Relaxed structures from a DFT study of an O vacancy near the interface of orthorhombic HfO2(100) on amorphous SiO2

They can include metastable forms and reference structures, such as a clean host or a free molecule. Learned potentials proposed many of the starting structures, and made any amorphous part.

A periodic cell (Hf50O173Si37), relaxed in r2SCAN:
260
Lattice="11.2608 0 0 0.0512 11.2991 0 0 0 25.829" pbc="T T T"
O 2.942 6.018 0.058
O 9.699 7.936 0.074
O 6.682 1.085 0.195
O 5.047 7.593 0.152
O 7.31 8.902 0.183
O 11.218 10.095 0.183
O 9.272 1.929 0.307
O 0.417 6.727 0.259
O 2.522 10.79 0.324
O 4.889 4.19 0.356
Hf 1.168 4.871 0.788
Hf 3.603 9.116 0.848
Hf 9.046 4.157 0.933
Hf 2.539 1.446 1.343
Hf 5.796 2.804 1.321
Hf 4.571 5.846 1.318
Hf 6.709 10.655 1.285
Hf 10.365 0.556 1.395
Hf 8.129 7.404 1.354
Hf 11.259 8.4 1.373
O 8.671 10.772 1.773
O 10.882 3.871 1.874
O 6.518 6.235 1.876
O 1.934 8.625 1.892
O 2.024 3.223 2.431
O 7.564 3.377 2.398
O 5.099 10.115 2.357
O 0.729 1.1 2.493
O 2.898 5.548 2.5
O 8.813 5.612 2.563
O 4.161 7.785 2.571
O 9.67 7.964 2.591
O 6.401 1.07 2.732
O 10.917 10.165 2.734
O 5.175 4.184 2.943
O 0.561 6.617 2.922
O 7.322 8.818 2.875
O 2.889 11.295 2.936
O 9.682 1.716 3.075
Hf 0.166 2.882 3.58
Hf 6.987 5.154 3.616
Hf 2.38 7.379 3.585
Hf 4.62 0.656 3.671
Hf 9.141 9.729 3.702
Hf 5.559 8.616 3.922
Hf 7.877 1.88 3.993
Hf 3.341 4.102 3.954
Hf 10.164 6.367 4.026
Hf 1.165 10.924 4.007
O 10.266 4.31 4.517
O 5.771 6.573 4.466
O 1.292 8.879 4.524
O 8.01 11.141 4.535
O 3.541 2.106 4.551
O 0.452 1.35 5.039
O 7.208 3.612 5.026
O 2.697 5.862 5.035
O 4.985 10.36 4.987
O 9.476 8.144 5.056
O 1.602 3.601 5.184
O 8.359 5.87 5.2
O 3.866 8.112 5.206
O 6.096 1.35 5.321
O 10.615 10.405 5.263
O 6.89 8.855 5.632
O 9.084 2.09 5.744
O 4.615 4.332 5.69
O 0.132 6.585 5.713
O 2.441 11.136 5.694
Hf 4.515 6.377 6.231
Hf 11.293 8.666 6.25
Hf 2.253 1.879 6.267
Hf 9.018 4.132 6.273
Hf 6.783 10.907 6.268
Hf 10.271 0.699 6.61
Hf 5.766 2.942 6.639
Hf 1.303 5.174 6.62
Hf 8.028 7.465 6.583
Hf 3.582 9.697 6.587
O 6.345 6.268 7.102
O 1.865 8.58 7.126
O 4.059 1.807 7.208
O 10.847 4.011 7.154
O 8.591 10.844 7.161
O 0.793 1.185 7.585
O 3.089 5.701 7.634
O 9.822 7.984 7.622
O 5.342 10.253 7.62
O 7.555 3.48 7.684
O 8.703 5.717 7.808
O 4.221 7.995 7.823
O 10.954 10.227 7.801
O 6.455 1.203 7.944
O 1.939 3.436 7.901
O 0.723 6.283 8.33
O 7.449 8.586 8.312
O 9.695 1.79 8.417
O 5.19 4.003 8.409
O 3.026 10.824 8.357
Hf 2.462 7.442 8.846
Hf 4.684 0.687 8.933
Hf 0.149 2.923 8.927
Hf 6.883 5.248 8.884
Hf 9.151 9.751 8.857
Hf 1.18 10.834 9.126
Hf 10.13 6.447 9.155
Hf 7.852 1.963 9.321
Hf 3.374 4.062 9.331
Hf 5.631 8.713 9.269
O 1.171 8.772 9.631
O 5.635 6.619 9.67
O 10.235 4.372 9.803
O 8.183 11.255 9.93
O 3.472 1.993 9.972
O 0.588 1.266 10.091
O 2.688 5.854 10.223
O 9.523 8.184 10.206
O 5.092 10.472 10.225
O 10.624 10.388 10.33
O 7.234 3.744 10.374
O 8.338 5.996 10.365
O 3.83 8.206 10.509
O 6.111 1.493 10.591
O 1.554 3.574 10.601
O 6.929 8.948 10.94
O 4.594 4.319 11.038
O 11.225 6.582 10.993
O 9.066 2.234 11.136
O 2.207 10.847 11.098
Hf 4.412 6.416 11.419
Hf 0.1 8.678 11.404
Hf 2.131 1.586 11.494
Hf 8.974 4.297 11.462
Hf 6.678 10.959 11.629
Hf 9.919 0.449 11.657
Hf 1.193 5.299 11.829
Hf 8.176 7.572 11.817
Hf 5.86 3.072 12.086
O 6.332 6.351 12.135
O 1.787 8.235 12.269
Hf 3.308 9.508 12.271
O 10.786 4.013 12.487
O 0.251 1.509 12.595
O 8.409 11.059 12.555
O 2.977 5.815 12.804
O 3.44 1.012 12.924
O 8.741 5.817 12.949
O 9.854 8.182 12.85
O 10.949 10.318 12.902
O 5.148 10.364 13.033
O 6.053 1.282 13.096
O 4.58 7.734 13.147
O 1.878 3.284 13.241
O 7.439 3.807 13.189
Si 0.257 2.903 13.392
O 7.25 8.263 13.524
O 4.518 3.432 13.573
Si 6.064 7.215 13.552
Si 4.758 0.514 13.743
O 0.773 5.856 13.764
Si 10.311 9.275 13.984
Si 7.798 5.149 14.115
O 2.708 9.866 14.152
Si 2.258 6.123 14.302
Si 3.141 3.505 14.371
O 6.467 6.001 14.6
O 0.318 8.721 14.803
O 10.985 2.712 14.855
O 9.178 9.595 15.091
O 2.863 4.883 15.157
O 2.541 7.438 15.17
Si 1.889 8.926 15.162
O 4.722 0.642 15.372
O 8.713 4.954 15.43
O 2.842 2.341 15.462
O 0.413 0.303 15.931
Si 11.064 1.773 16.168
Si 4.071 1.784 16.355
O 9.522 7.327 16.406
O 5.056 3.076 16.541
O 9.526 1.551 16.607
Si 9.211 8.918 16.577
Si 9.42 5.737 16.674
O 1.816 9.529 16.686
O 10.825 5.01 17.036
Si 0.579 10.479 17.124
O 0.614 2.635 17.267
O 7.499 2.984 17.36
O 7.781 9.101 17.363
O 10.432 9.67 17.357
Si 6.029 3.477 17.768
O 3.641 1.332 17.863
Si 8.741 2.127 17.89
O 8.607 5.495 18.029
Si 11.119 3.803 18.096
O 6.066 5.057 18.148
O 0.802 0.047 18.474
O 8.195 0.884 18.747
O 9.776 3.086 18.699
Si 7.117 8.834 18.837
Si 7.332 5.723 18.953
O 5.555 2.614 19.053
O 5.51 9.004 19.127
O 7.329 7.295 19.227
Si 4.226 1.739 19.345
O 0.773 4.285 19.31
O 1.529 6.787 19.701
O 0.728 9.266 19.854
O 7.878 9.818 19.866
Si 0.432 10.839 19.953
Si 8.579 11.257 20.021
O 4.626 0.403 20.14
O 10.145 11.083 20.219
O 3.31 2.553 20.423
O 7.5 4.966 20.362
Si 1.244 5.351 20.399
Si 1.668 8.17 20.529
O 3.197 8.698 20.49
Si 4.811 8.716 20.581
O 1.167 0.277 21.145
O 2.605 4.915 21.121
O 5.115 4.266 21.2
O 8.005 0.715 21.322
O 5.319 7.334 21.262
Si 3.63 3.75 21.507
Si 6.638 4.51 21.646
O 0.142 5.555 21.576
Si 4.741 0.052 21.725
O 5.285 9.825 21.67
O 1.036 7.97 22.016
O 7.31 3.16 22.195
Si 7.266 1.576 22.427
O 3.358 0.126 22.513
O 5.743 1.048 22.508
Si 1.791 0.449 22.617
O 6.6 5.665 22.785
Si 0.434 6.641 22.753
Si 5.57 6.913 22.808
O 3.57 3.419 23.095
O 1.585 1.917 23.241
O 4.167 6.573 23.519
O 1.643 6.192 23.712
O 10.366 6.795 23.651
O 6.267 8.123 23.661
O 1.192 10.726 23.707
O 8.066 1.325 23.815
Si 2.613 2.738 24.238
Si 2.89 6.861 24.489
O 2.768 8.404 24.958
Si 5.96 8.641 25.136
O 1.768 3.722 25.203
Si 10.157 6.429 25.235
O 3.381 1.841 25.347
Si 7.887 1.912 25.285
Si 1.133 10.962 25.294
O 10.574 4.78 25.459
O 5.242 10.053 25.514
O 7.411 3.423 25.577
O 0.626 1.135 25.824
O 8.556 5.914 25.77

A periodic cell (Hf50O173Si37, charge -1, net moment 1 μB), relaxed in r2SCAN:
260
Lattice="11.2608 0 0 0.0512 11.2991 0 0 0 25.829" pbc="T T T"
O 0.646 1.213 0.022
O 9.688 8.005 0.008
O 2.952 6.045 0.074
O 11.149 10.202 0.109
O 6.655 1.242 0.15
O 5.02 7.634 0.172
O 9.25 1.921 0.306
O 4.939 4.185 0.345
O 0.398 6.765 0.288
O 7.275 8.941 0.253
O 2.478 10.791 0.305
Hf 9.037 4.169 0.899
Hf 1.152 4.907 0.879
Hf 3.585 9.136 0.883
Hf 6.659 10.79 1.21
Hf 4.601 5.843 1.311
Hf 11.241 8.526 1.259
Hf 10.337 0.599 1.415
Hf 2.555 1.427 1.363
Hf 5.658 2.751 1.407
Hf 8.161 7.439 1.371
O 8.636 10.764 1.765
O 10.856 3.799 1.855
O 6.541 6.276 1.86
O 1.899 8.545 1.859
O 7.534 3.352 2.369
O 5.189 10.03 2.359
O 0.744 1.077 2.514
O 1.968 3.217 2.462
O 2.935 5.49 2.469
O 8.824 5.613 2.563
O 4.138 7.768 2.594
O 9.79 7.94 2.556
O 6.44 1.014 2.724
O 10.911 10.179 2.697
O 5.205 4.3 2.949
O 0.618 6.343 2.949
O 2.896 11.18 2.907
O 7.417 8.664 3.006
O 9.676 1.693 3.095
Hf 4.613 0.621 3.607
Hf 0.166 2.87 3.587
Hf 7.013 5.16 3.589
Hf 2.36 7.295 3.568
Hf 9.136 9.704 3.688
Hf 3.373 3.996 3.894
Hf 5.576 8.583 3.925
Hf 7.865 1.877 3.988
Hf 10.192 6.337 4.007
Hf 1.16 10.892 4.002
O 10.251 4.279 4.524
O 5.797 6.555 4.491
O 1.254 8.809 4.479
O 8.025 11.12 4.544
O 3.466 2.001 4.56
O 0.441 1.322 5.046
O 7.216 3.611 5.021
O 2.725 5.812 5.02
O 9.486 8.12 5.043
O 4.988 10.342 4.99
O 1.607 3.568 5.199
O 8.381 5.853 5.208
O 3.875 8.079 5.216
O 6.098 1.341 5.303
O 10.624 10.377 5.254
O 4.61 4.268 5.683
O 0.144 6.555 5.719
O 6.881 8.843 5.676
O 2.402 11.069 5.707
O 9.073 2.067 5.754
Hf 4.519 6.329 6.203
Hf 11.297 8.634 6.232
Hf 2.248 1.841 6.268
Hf 9.022 4.114 6.267
Hf 6.779 10.892 6.253
Hf 10.266 0.671 6.596
Hf 5.775 2.916 6.632
Hf 1.321 5.14 6.599
Hf 8.031 7.44 6.566
Hf 3.597 9.664 6.575
O 6.347 6.234 7.105
O 1.869 8.544 7.114
O 4.064 1.777 7.208
O 10.853 3.988 7.157
O 8.588 10.819 7.165
O 0.78 1.157 7.593
O 3.096 5.669 7.632
O 9.823 7.962 7.614
O 5.348 10.233 7.629
O 7.558 3.459 7.692
O 8.708 5.694 7.813
O 4.225 7.972 7.831
O 10.956 10.198 7.795
O 6.459 1.181 7.945
O 1.944 3.405 7.909
O 0.73 6.256 8.331
O 7.458 8.551 8.332
O 9.694 1.768 8.423
O 5.194 3.98 8.414
O 3.027 10.802 8.359
Hf 2.462 7.418 8.83
Hf 9.152 9.728 8.847
Hf 4.683 0.661 8.924
Hf 0.147 2.902 8.919
Hf 6.887 5.231 8.876
Hf 10.138 6.428 9.144
Hf 1.178 10.818 9.114
Hf 7.853 1.947 9.315
Hf 3.377 4.045 9.319
Hf 5.635 8.695 9.262
O 1.182 8.755 9.631
O 5.64 6.6 9.676
O 10.24 4.356 9.805
O 8.19 11.237 9.937
O 3.478 1.973 9.972
O 0.59 1.247 10.095
O 2.696 5.836 10.222
O 9.532 8.164 10.206
O 5.098 10.453 10.231
O 10.628 10.369 10.325
O 7.237 3.728 10.382
O 8.344 5.98 10.367
O 3.836 8.189 10.521
O 6.118 1.476 10.598
O 1.558 3.557 10.604
O 4.595 4.299 11.044
O 11.234 6.567 10.991
O 6.932 8.934 10.952
O 9.072 2.222 11.137
O 2.217 10.832 11.101
Hf 4.422 6.398 11.416
Hf 0.105 8.663 11.395
Hf 2.138 1.571 11.486
Hf 8.981 4.284 11.456
Hf 9.923 0.437 11.646
Hf 6.684 10.944 11.629
Hf 1.203 5.285 11.82
Hf 8.183 7.556 11.81
Hf 5.869 3.058 12.081
O 6.341 6.333 12.14
O 1.786 8.229 12.28
Hf 3.315 9.491 12.26
O 10.794 4.005 12.485
O 0.255 1.498 12.598
O 8.417 11.051 12.558
O 2.98 5.81 12.803
O 3.442 1.018 12.933
O 9.858 8.172 12.85
O 10.955 10.31 12.897
O 8.751 5.803 12.951
O 5.145 10.357 13.039
O 6.056 1.272 13.106
O 1.889 3.28 13.24
O 7.447 3.792 13.195
O 4.589 7.717 13.154
Si 0.269 2.896 13.384
O 7.261 8.245 13.53
O 4.534 3.432 13.583
Si 6.073 7.199 13.554
Si 4.757 0.508 13.746
O 0.775 5.85 13.76
Si 10.314 9.271 13.977
Si 7.807 5.136 14.114
O 2.714 9.86 14.153
Si 2.258 6.123 14.296
Si 3.151 3.507 14.368
O 6.476 5.986 14.605
O 0.315 8.725 14.812
O 11.008 2.723 14.855
O 9.181 9.593 15.087
O 2.87 4.886 15.155
O 2.533 7.435 15.176
Si 1.889 8.928 15.162
O 4.719 0.638 15.38
O 8.72 4.948 15.434
O 2.855 2.353 15.473
O 0.423 0.312 15.931
Si 11.088 1.788 16.168
Si 4.078 1.786 16.363
O 9.515 7.328 16.418
O 9.55 1.575 16.607
O 5.082 3.063 16.557
Si 9.211 8.922 16.573
Si 9.422 5.735 16.677
O 1.813 9.536 16.69
O 10.834 5.02 17.04
Si 0.575 10.487 17.126
O 0.639 2.652 17.267
O 7.52 2.972 17.399
O 7.781 9.117 17.358
O 10.43 9.675 17.358
Si 6.045 3.459 17.792
O 3.636 1.351 17.876
Si 8.777 2.127 17.906
O 8.615 5.479 18.034
Si 11.145 3.817 18.1
O 6.075 5.039 18.171
O 0.774 0.075 18.47
O 8.263 0.862 18.749
O 9.811 3.09 18.714
Si 7.132 8.838 18.838
Si 7.344 5.718 18.961
O 5.568 2.594 19.073
O 7.334 7.294 19.2
O 5.534 9.022 19.157
O 0.805 4.313 19.304
Si 4.222 1.744 19.364
O 1.551 6.816 19.711
O 0.811 9.319 19.868
O 7.924 9.798 19.865
Si 0.461 10.878 19.97
Si 8.611 11.241 20.036
O 4.591 0.392 20.145
O 10.173 11.065 20.281
O 7.522 4.994 20.383
Si 1.274 5.373 20.403
O 3.333 2.57 20.456
O 3.241 8.688 20.541
Si 1.702 8.19 20.555
Si 4.853 8.729 20.622
O 1.194 0.37 21.13
O 2.641 4.94 21.114
O 5.144 4.278 21.213
O 7.985 0.703 21.308
O 5.386 7.358 21.298
Si 3.656 3.776 21.537
O 0.172 5.565 21.578
Si 4.738 0.072 21.737
Si 6.664 4.523 21.668
O 5.314 9.855 21.7
O 1.032 7.99 22.02
O 7.347 3.163 22.176
Si 7.273 1.581 22.421
O 3.357 0.14 22.528
O 5.733 1.097 22.485
Si 1.802 0.525 22.617
O 6.621 5.667 22.816
Si 0.453 6.651 22.764
Si 5.604 6.926 22.852
O 3.593 3.477 23.128
O 1.623 1.988 23.259
O 4.186 6.604 23.536
O 10.381 6.797 23.649
O 1.67 6.216 23.71
O 6.304 8.127 23.71
O 1.16 10.812 23.685
O 8.066 1.303 23.8
Si 2.632 2.807 24.289
Si 2.903 6.887 24.514
O 2.76 8.433 24.965
Si 7.899 2.003 25.233
Si 10.163 6.459 25.244
Si 5.954 8.67 25.172
O 1.792 3.782 25.258
Si 1.11 11.052 25.273
O 3.4 1.88 25.378
O 7.585 3.555 25.381
O 10.588 4.814 25.48
O 5.22 10.09 25.483
O 8.581 5.97 25.786

A periodic cell (Hf50O173Si37, charge -2), relaxed in r2SCAN:
260
Lattice="11.2608 0 0 0.0512 11.2991 0 0 0 25.829" pbc="T T T"
O 0.628 1.24 0.022
O 6.641 1.322 0.132
O 2.947 6.045 0.094
O 11.106 10.237 0.078
O 4.997 7.656 0.198
O 9.235 1.926 0.317
O 0.387 6.771 0.304
O 7.255 8.965 0.278
O 2.434 10.787 0.285
O 4.928 4.161 0.369
Hf 9.039 4.178 0.896
Hf 1.149 4.905 0.894
Hf 3.579 9.184 0.942
Hf 11.246 8.567 1.226
Hf 6.623 10.86 1.177
Hf 2.578 1.4 1.344
Hf 4.612 5.84 1.321
Hf 10.326 0.615 1.433
Hf 8.173 7.469 1.376
Hf 5.623 2.739 1.488
O 10.851 3.777 1.848
O 6.559 6.3 1.848
O 8.627 10.765 1.772
O 1.888 8.505 1.853
O 1.963 3.202 2.411
O 7.548 3.356 2.373
O 5.25 9.984 2.369
O 0.768 1.066 2.523
O 2.963 5.453 2.493
O 9.838 7.938 2.544
O 8.839 5.624 2.561
O 4.132 7.765 2.621
O 6.496 0.991 2.729
O 10.921 10.184 2.684
O 5.243 4.38 2.939
O 2.901 11.063 2.869
O 0.636 6.253 2.961
O 9.688 1.689 3.113
O 7.461 8.603 3.062
Hf 4.613 0.607 3.526
Hf 0.186 2.868 3.585
Hf 7.038 5.181 3.58
Hf 2.361 7.244 3.57
Hf 9.139 9.707 3.679
Hf 3.45 3.834 3.805
Hf 5.589 8.581 3.939
Hf 7.863 1.888 3.993
Hf 10.205 6.333 4.003
Hf 1.175 10.876 3.998
O 10.248 4.263 4.521
O 5.818 6.554 4.513
O 1.243 8.773 4.468
O 3.372 1.873 4.552
O 8.043 11.117 4.562
O 7.222 3.628 5.026
O 9.494 8.118 5.043
O 4.992 10.352 4.996
O 0.432 1.316 5.051
O 2.705 5.854 5.083
O 1.63 3.561 5.177
O 8.399 5.856 5.21
O 3.904 8.078 5.231
O 10.631 10.366 5.248
O 6.107 1.351 5.3
O 4.592 4.221 5.653
O 0.123 6.535 5.735
O 6.884 8.848 5.698
O 2.356 11.022 5.739
O 9.066 2.064 5.77
Hf 4.511 6.304 6.178
Hf 0.043 8.621 6.219
Hf 6.773 10.899 6.242
Hf 2.236 1.825 6.266
Hf 9.032 4.112 6.261
Hf 10.263 0.658 6.582
Hf 5.782 2.912 6.623
Hf 1.347 5.129 6.578
Hf 8.034 7.435 6.557
Hf 3.606 9.655 6.567
O 6.348 6.218 7.108
O 1.874 8.521 7.114
O 4.066 1.763 7.199
O 10.861 3.97 7.152
O 8.584 10.814 7.175
O 0.767 1.147 7.599
O 9.822 7.958 7.616
O 5.353 10.229 7.637
O 7.565 3.456 7.699
O 3.117 5.643 7.661
O 8.715 5.689 7.815
O 4.226 7.967 7.842
O 10.958 10.186 7.792
O 6.461 1.178 7.947
O 1.947 3.393 7.906
O 0.739 6.245 8.332
O 7.461 8.536 8.347
O 9.693 1.76 8.433
O 5.2 3.969 8.417
O 3.029 10.797 8.368
Hf 2.462 7.41 8.821
Hf 9.153 9.722 8.838
Hf 4.68 0.658 8.914
Hf 0.144 2.898 8.907
Hf 6.888 5.229 8.865
Hf 10.145 6.426 9.133
Hf 1.175 10.815 9.104
Hf 7.853 1.947 9.308
Hf 3.377 4.052 9.305
Hf 5.634 8.694 9.256
O 1.189 8.751 9.635
O 5.641 6.596 9.683
O 10.241 4.353 9.804
O 8.196 11.235 9.948
O 3.481 1.97 9.971
O 0.595 1.243 10.096
O 2.698 5.837 10.233
O 9.537 8.161 10.21
O 5.102 10.453 10.234
O 10.631 10.366 10.322
O 7.237 3.728 10.388
O 8.347 5.979 10.367
O 3.841 8.189 10.536
O 6.121 1.476 10.602
O 1.559 3.557 10.602
O 4.594 4.297 11.046
O 11.238 6.566 10.991
O 6.933 8.932 10.963
O 9.073 2.223 11.141
O 2.221 10.831 11.105
Hf 8.985 4.284 11.449
Hf 4.428 6.396 11.416
Hf 0.107 8.662 11.389
Hf 2.141 1.572 11.475
Hf 9.918 0.436 11.637
Hf 6.688 10.945 11.625
Hf 1.208 5.284 11.812
Hf 8.185 7.554 11.803
Hf 5.872 3.059 12.07
O 6.347 6.327 12.145
O 1.784 8.233 12.292
Hf 3.316 9.489 12.25
O 10.796 4.006 12.482
O 0.254 1.498 12.597
O 8.418 11.054 12.565
O 2.98 5.812 12.806
O 3.441 1.027 12.936
O 9.859 8.171 12.851
O 10.953 10.313 12.896
O 8.756 5.801 12.953
O 5.141 10.358 13.038
O 6.057 1.274 13.107
O 1.891 3.282 13.239
O 7.449 3.788 13.2
O 4.595 7.71 13.165
Si 0.271 2.897 13.376
O 7.268 8.238 13.536
O 4.54 3.436 13.588
Si 6.079 7.195 13.556
Si 4.756 0.511 13.741
O 0.774 5.851 13.759
Si 10.31 9.274 13.971
Si 7.81 5.132 14.11
O 2.718 9.862 14.155
Si 2.255 6.126 14.293
Si 3.154 3.512 14.362
O 6.482 5.982 14.611
O 0.309 8.735 14.818
O 11.015 2.732 14.852
O 9.176 9.594 15.085
O 2.868 4.889 15.155
O 2.523 7.436 15.181
Si 1.886 8.933 15.156
O 4.72 0.641 15.379
O 8.722 4.946 15.437
O 2.856 2.361 15.473
O 0.42 0.318 15.924
Si 11.092 1.796 16.161
Si 4.079 1.79 16.358
O 9.506 7.33 16.426
O 9.553 1.584 16.602
O 5.086 3.064 16.559
Si 9.204 8.925 16.57
Si 9.418 5.736 16.678
O 1.808 9.542 16.688
O 10.832 5.025 17.046
Si 0.568 10.491 17.117
O 0.64 2.658 17.266
O 7.524 2.97 17.403
O 7.774 9.122 17.36
O 10.423 9.679 17.355
Si 6.048 3.456 17.795
O 3.637 1.354 17.872
Si 8.783 2.126 17.906
O 8.614 5.476 18.037
Si 11.145 3.821 18.102
O 6.077 5.034 18.18
O 0.755 0.088 18.458
O 8.273 0.857 18.744
O 9.814 3.089 18.716
Si 7.126 8.841 18.841
Si 7.345 5.718 18.967
O 5.574 2.584 19.073
O 7.33 7.295 19.194
O 5.53 9.022 19.173
O 0.801 4.317 19.309
Si 4.22 1.746 19.361
O 1.532 6.824 19.706
O 0.83 9.334 19.852
O 7.919 9.799 19.868
Si 0.46 10.889 19.961
Si 8.611 11.241 20.039
O 4.579 0.393 20.146
O 10.171 11.053 20.285
O 3.333 2.585 20.442
O 7.527 5.007 20.394
Si 1.274 5.381 20.406
Si 1.694 8.194 20.555
O 3.239 8.671 20.551
Si 4.85 8.729 20.642
O 1.193 0.394 21.108
O 2.657 4.959 21.091
O 5.15 4.282 21.207
O 7.981 0.709 21.304
O 5.395 7.367 21.323
Si 3.659 3.788 21.529
O 0.187 5.564 21.593
Si 4.725 0.085 21.742
Si 6.666 4.53 21.678
O 5.297 9.865 21.712
O 1.003 8.003 22.009
O 7.349 3.165 22.167
Si 7.273 1.584 22.425
O 3.34 0.169 22.523
O 5.729 1.107 22.477
Si 1.784 0.558 22.605
O 6.618 5.669 22.828
Si 0.456 6.66 22.776
Si 5.605 6.933 22.883
O 3.584 3.486 23.114
O 1.594 2.028 23.221
O 4.189 6.611 23.562
O 1.684 6.254 23.712
O 10.382 6.796 23.652
O 6.304 8.131 23.739
O 1.131 10.851 23.666
O 8.066 1.303 23.799
Si 2.6 2.834 24.273
Si 2.906 6.91 24.551
O 2.755 8.451 24.997
Si 7.901 2.044 25.221
O 1.772 3.827 25.22
Si 5.935 8.684 25.2
O 3.349 1.882 25.345
O 7.661 3.608 25.302
Si 10.163 6.47 25.255
Si 1.074 11.085 25.259
O 10.589 4.824 25.485
O 5.195 10.107 25.472
O 8.589 5.993 25.799
O 9.688 8.03 25.817
